rev-vdW-DF2 run on decomposition of surface-bound N2 to 2 surface-bound nitrogen atoms on Mo(110) already carrying 10.7 F per nm², 1.12 nm² cell (remark: the layer has a lower arrangement that the search missed; the layer rearranges into a higher form than its reference, and a lower one may exist) finished: N-N distance in the transition state (breaking bond) = 1.86 Å, magnitude of the transition state's imaginary frequency (rigid slab) = 549 cm-1, net Bader charge on the adsorbate in the transition state = -1.72 e, zero-point correction to the forward barrier = -0.05 eV